First-principles data

β-Si3N4 (P63/m), Ti on Si's site, neutral, 1e20 defects/cm³, averaged over directions; PBEsol (partly with r2SCAN force constants) + T-matrix and Boltzmann transport (remark: the same calculation in r2SCAN missed its lab check; this method makes the pure crystal's conductivity far too high); κ_lat at 300 K with the defects modeled as pure mass disorder 138 W/mK; lattice thermal conductivity κ_L at 300 K including only the force-constant perturbation of the defect 104 W/mK
3C-SiC (#216), K_{C}, charge +3, no free-carrier scattering; PBEsol (partly with r2SCAN force constants) + T-matrix and Boltzmann transport (remark: the same calculation in r2SCAN missed its lab check on dopants that give free carriers; the defect's scattering is probably a little low; may not be converged in the phonon mesh; rough, as it's largely extrapolated to long waves; from a small supercell, whose images affect the defect strongly); lattice thermal conductivity at 300 K for a defect concentration of 1 × 10²¹ cm⁻³ 63.2 W/mK
cubic BAs (#216), Mgᵢ, charge +2, no free-carrier scattering; PBEsol (partly with r2SCAN force constants) + T-matrix and Boltzmann transport (remark: the same calculation in r2SCAN missed its lab check on dopants that give free carriers; from a small supercell, whose images affect the defect strongly); lattice thermal conductivity κ_L (300 K, 1e17 defects/cm³) 1230 W/mK; κ_L at 300 K with 1 × 10¹⁸ defects/cm³ 1030 W/mK; lattice thermal conductivity (LTC) with 1 × 10^19 defects/cm^3 at T = 300 K 492 W/mK; phononic thermal conductivity at 300 K with 1 × 10²⁰ defects per cubic centimeter 167 W/mK; lattice thermal conductivity at 300 K for a defect concentration of 1 × 10²¹ cm⁻³ 72.1 W/mK
C (Fd-3m), Fe on C's site, neutral, 1e20 defects/cm³; HSE06 (partly with r2SCAN force constants) + T-matrix and Boltzmann transport (remark: the same calculation in r2SCAN missed its lab check; from a small supercell, whose images affect the defect strongly); 300 K lattice thermal conductivity with phonon MFPs boundary-limited to 20 nm 64.4 W/mK; 300 K lattice thermal conductivity with phonon MFPs boundary-limited to 100 nm 176 W/mK; 300 K lattice thermal conductivity with phonon MFPs boundary-limited to 1000 nm 346 W/mK
GaInZnO₄ (#160), P_{In}, ordered model, charge +2, no free-carrier scattering, 1e20 defects/cm³; PBEsol (partly with r2SCAN force constants) + T-matrix and Boltzmann transport (remark: the same calculation in r2SCAN missed its lab check on dopants that give free carriers; the defect's scattering is probably a little low; the real, disordered material conducts heat much less well); phonon thermal conductivity normal to the c-axis at 300 K 20.4 W/mK; lattice thermal conductivity along the c axis at 300 K 16.0 W/mK
wurtzite GaN (P63mc), Ag on Ga's site, charge -2, no free-carrier scattering, 1e20 defects/cm³, averaged over directions; PBEsol (partly with r2SCAN force constants) + T-matrix and Boltzmann transport (remark: the same calculation in r2SCAN missed its lab check on dopants that give free carriers; the defect's scattering is probably a little low); 300 K lattice thermal conductivity with phonon MFPs boundary-limited to 20 nm 14.9 W/mK; 300 K lattice thermal conductivity with phonon MFPs boundary-limited to 100 nm 30.9 W/mK; 300 K lattice thermal conductivity with phonon MFPs boundary-limited to 1000 nm 51.5 W/mK
wurtzite AlN (#186), Ag_{Al}, charge -2, no free-carrier scattering, 1e20 defects/cm³; HSE06 (partly with r2SCAN force constants) + T-matrix and Boltzmann transport (remark: the same calculation in r2SCAN missed its lab check on dopants that give free carriers; the defect's scattering is probably a little low; from a small supercell, whose images affect the defect strongly); phonon thermal conductivity normal to the c-axis at 300 K 118 W/mK; lattice thermal conductivity along the c axis at 300 K 118 W/mK
Si-I, Bi_{Si}, charge +1, no free-carrier scattering; r2SCAN + T-matrix and Boltzmann transport (remark: this method missed its lab check on dopants that give free carriers); lattice thermal conductivity κ_L (300 K, 1e17 defects/cm³) 163 W/mK; κ_L at 300 K with 1 × 10¹⁸ defects/cm³ 152 W/mK; lattice thermal conductivity (LTC) with 1 × 10^19 defects/cm^3 at T = 300 K 120 W/mK; phononic thermal conductivity at 300 K with 1 × 10²⁰ defects per cubic centimeter 58.6 W/mK
3C-GaP, W_{Ga}, charge -1, no free-carrier scattering; HSE06 (partly with r2SCAN force constants) + T-matrix and Boltzmann transport (remark: the same calculation in r2SCAN missed its lab check on dopants that give free carriers; the defect's scattering is probably a little low; from a small supercell, whose images affect the defect strongly); lattice thermal conductivity κ_L (300 K, 1e17 defects/cm³) 113 W/mK; κ_L at 300 K with 1 × 10¹⁸ defects/cm³ 109 W/mK; lattice thermal conductivity (LTC) with 1 × 10^19 defects/cm^3 at T = 300 K 84.8 W/mK; phononic thermal conductivity at 300 K with 1 × 10²⁰ defects per cubic centimeter 42.9 W/mK; lattice thermal conductivity at 300 K for a defect concentration of 1 × 10²¹ cm⁻³ 16.4 W/mK
bixbyite In₂O₃, B_{In}, C2-symmetric In site, neutral, B relaxed off the site, like an interstitial beside a vacancy, 1e20 defects/cm³; PBEsol (partly with r2SCAN force constants) + T-matrix and Boltzmann transport (remark: the same calculation in r2SCAN missed its lab check); κ_lat at 300 K with the defects modeled as pure mass disorder 12.2 W/mK; lattice thermal conductivity κ_L at 300 K including only the force-constant perturbation of the defect 8.32 W/mK
α-Al2O3 (R-3c), Sb on Al's site, charge -2, Sb relaxed off the site, no free-carrier scattering, 1e20 defects/cm³, averaged over directions; PBEsol (partly with r2SCAN force constants) + T-matrix and Boltzmann transport (remark: the same calculation in r2SCAN missed its lab check on dopants that give free carriers; may not be converged in the phonon mesh; the change in the bonds probably reaches beyond the atoms calculated); κ_lat at 300 K with the defects modeled as pure mass disorder 28.0 W/mK
MgO (#225), Cᵢ, neutral, 2 unpaired electrons; HSE06 (partly with r2SCAN force constants) + T-matrix and Boltzmann transport (remark: the same calculation in r2SCAN missed its lab check; leaves out scattering by the defect's spin or reorientation); lattice thermal conductivity κ_L (300 K, 1e17 defects/cm³) 54.8 W/mK; κ_L at 300 K with 1 × 10¹⁸ defects/cm³ 54.6 W/mK; lattice thermal conductivity (LTC) with 1 × 10^19 defects/cm^3 at T = 300 K 52.5 W/mK; phononic thermal conductivity at 300 K with 1 × 10²⁰ defects per cubic centimeter 40.0 W/mK; lattice thermal conductivity at 300 K for a defect concentration of 1 × 10²¹ cm⁻³ 18.5 W/mK
zinc-blende GaAs (F-43m), I on As's site, charge +2, no free-carrier scattering, 1e20 defects/cm³; HSE06 (partly with r2SCAN force constants) + T-matrix and Boltzmann transport (remark: the same calculation in r2SCAN missed its lab check on dopants that give free carriers); κ_lat at 300 K with the defects modeled as pure mass disorder 39.3 W/mK
zincblende AlP (#216), Be_{Al}, charge -1, no free-carrier scattering, 1e20 defects/cm³; r2SCAN + T-matrix and Boltzmann transport (remark: this method missed its lab check on dopants that give free carriers; the defect's scattering is probably a little low); 300 K lattice thermal conductivity with phonon MFPs boundary-limited to 20 nm 12.7 W/mK; 300 K lattice thermal conductivity with phonon MFPs boundary-limited to 100 nm 29.6 W/mK; 300 K lattice thermal conductivity with phonon MFPs boundary-limited to 1000 nm 57.3 W/mK
wurtzite BeO (#186), P_{Be}, charge +3, no free-carrier scattering, 1e20 defects/cm³, averaged over directions; PBEsol (partly with r2SCAN force constants) + T-matrix and Boltzmann transport (remark: the same calculation in r2SCAN missed its lab check on dopants that give free carriers; from a small supercell, whose images affect the defect strongly; the force constants are rough); κ_lat at 300 K with the defects modeled as pure mass disorder 232 W/mK
B3 AlSb, As_{Sb}, neutral, 1e20 defects/cm³; HSE06 (partly with r2SCAN force constants) + T-matrix and Boltzmann transport (remark: the same calculation in r2SCAN missed its lab check); 300 K lattice thermal conductivity with phonon MFPs boundary-limited to 20 nm 5.51 W/mK; 300 K lattice thermal conductivity with phonon MFPs boundary-limited to 100 nm 13.0 W/mK; 300 K lattice thermal conductivity with phonon MFPs boundary-limited to 1000 nm 26.6 W/mK
zincblende InP (#216), Au_{In}, charge -2, no free-carrier scattering, 1e20 defects/cm³; HSE06 (partly with r2SCAN force constants) + T-matrix and Boltzmann transport (remark: the same calculation in r2SCAN missed its lab check on dopants that give free carriers); κ_lat at 300 K with the defects modeled as pure mass disorder 34.0 W/mK
rutile GeO₂ (#136), In_{Ge}, charge -1, no free-carrier scattering, 1e20 defects/cm³; r2SCAN + T-matrix and Boltzmann transport (remark: this method missed its lab check on dopants that give free carriers; the defect's scattering is probably a little low); phonon thermal conductivity normal to the c-axis at 300 K 34.8 W/mK; lattice thermal conductivity along the c axis at 300 K 55.9 W/mK
zinc-blende ZnSe (F-43m), B on Zn's site, charge +1, no free-carrier scattering, 1e20 defects/cm³; r2SCAN + T-matrix and Boltzmann transport (remark: this method missed its lab check on dopants that give free carriers); κ_lat at 300 K with the defects modeled as pure mass disorder 16.3 W/mK
α-Ge, Naᵢ, charge +1, no free-carrier scattering, 1e20 defects/cm³; PBEsol (partly with r2SCAN force constants) + T-matrix and Boltzmann transport (remark: the same calculation in r2SCAN missed its lab check on dopants that give free carriers; the host's gap nearly or wholly closes in this functional); 300 K lattice thermal conductivity with phonon MFPs boundary-limited to 20 nm 5.73 W/mK; 300 K lattice thermal conductivity with phonon MFPs boundary-limited to 100 nm 11.5 W/mK; 300 K lattice thermal conductivity with phonon MFPs boundary-limited to 1000 nm 21.9 W/mK
beta-Ga2O3 (C2/m), Cl on O's site, threefold (two octahedral Ga neighbors) O site, charge +1, no free-carrier scattering, 1e20 defects/cm³, averaged over directions; r2SCAN + T-matrix and Boltzmann transport (remark: this method missed its lab check on dopants that give free carriers; the defect's scattering is probably a little low); lattice thermal conductivity κ_L at 300 K including only the force-constant perturbation of the defect 16.9 W/mK
wurtzite ZnO, Mg_{Zn}, neutral, 1e20 defects/cm³; PBEsol (partly with r2SCAN force constants) + T-matrix and Boltzmann transport (remark: the same calculation in r2SCAN missed its lab check); phonon thermal conductivity normal to the c-axis at 300 K 40.8 W/mK; lattice thermal conductivity along the c axis at 300 K 44.6 W/mK
zincblende BP, Hf_{B}, charge +1, Hf relaxed off the site, no free-carrier scattering, 1e20 defects/cm³; r2SCAN + T-matrix and Boltzmann transport (remark: this method missed its lab check on dopants that give free carriers); 300 K lattice thermal conductivity with phonon MFPs boundary-limited to 20 nm 23.4 W/mK; 300 K lattice thermal conductivity with phonon MFPs boundary-limited to 100 nm 45.0 W/mK; 300 K lattice thermal conductivity with phonon MFPs boundary-limited to 1000 nm 63.4 W/mK
cubic GaSb, Mg_{Ga}, charge -1, no free-carrier scattering, 1e20 defects/cm³; HSE06 (partly with r2SCAN force constants) + T-matrix and Boltzmann transport (remark: the same calculation in r2SCAN missed its lab check on dopants that give free carriers; the defect's scattering is probably a little low); 300 K lattice thermal conductivity with phonon MFPs boundary-limited to 20 nm 4.08 W/mK; 300 K lattice thermal conductivity with phonon MFPs boundary-limited to 100 nm 8.58 W/mK; 300 K lattice thermal conductivity with phonon MFPs boundary-limited to 1000 nm 16.4 W/mK